Calculated properties

Crystal & Symmetry & Functional & Formation energy [eV per atom] & measured \\
\hline
SrAg4Sb2 & R-3m & r2SCAN+rVV10 & -0.36 & - \\
Mo$_{3}$Ru & Pm$\bar{3}$n & r²SCAN & 0.06 & - \\
Mn$_{3}$AgAu & P4/nmm & r²SCAN & -0.20 & - \\
SrIn8 & I4/mmm & r²SCAN & -0.18 & - \\
InHS$_{2}$ & Pmn2$_{1}$ & r²SCAN & -0.53 & - \\
NdIrPt2Be2 & P6/mmm & r2SCAN+rVV10 & -0.92 & - \\
ScNbNi$_{2}$P$_{16}$ & P312 & r²SCAN & -0.40 & - \\
K$_{3}$BiS$_{3}$ & P2$_{1}$3 & PBEsol & -0.97 & - \\
Na$_{5}$H$_{5}$B$_{6}$O$_{14}$ & P$\bar{1}$ & r²SCAN & -2.08 & - \\
CaPt$_{2}$Ga$_{2}$ & I4/mmm & PBE & -0.82 & - \\
Pt$_{2}$Au$_{3}$Al$_{10}$ & Immm & r²SCAN & -0.69 & - \\
CaTlGa & P6$_{3}$mc & PBE & -0.36 & - \\
CsBaLuF$_{6}$ & R3 & r²SCAN & -3.95 & - \\
Zr$_{7}$Mo & Im$\bar{3}$m & PBE & 0.12 & - \\
strontium hafnium sulfide (SrHfS$_{3}$) & Pnma & r2SCAN+rVV10 & -2.12 & - \\
RbIrSn2 & Cmcm & r²SCAN & -0.22 & - \\
boron thiophosphate (BPS$_{4}$) & I222 & r²SCAN & -0.36 & - \\
YAsS & Pnma & r2SCAN+rVV10 & -1.84 & - \\
boron oxide-I & - & r2SCAN+rVV10 & -2.58 & formation enthalpy = -1273.5 kJ/mol (hexagonal, 298 K) \\
Zn3SbBr3 & Pm & r2SCAN+rVV10 & -0.62 & - \\
LiMgPtSb & F-43m & r²SCAN & -0.66 & - \\
Cs2MgHgBr6 & Fm-3m & r²SCAN & -1.50 & - \\
LuPdAl & P-62m & r²SCAN & -0.90 & - \\
Ir$_{2}$ZnAl & P4/mmm & r²SCAN & -0.68 & - \\